Computed values

CoSi2 in Fm-3m, vacancy-assisted Ag migration, on the Co sublattice, in a pair with one Co vacancy
functional: RPBE on r2SCAN geometries
remark: not checked against measurements; an upper bound; activation energies built on it missed their lab check
migration barrier (in all three dimensions): 2.00 eV
top of the highest hop in which the guest moves (above the lowest guest-vacancy pair): 1.48 eV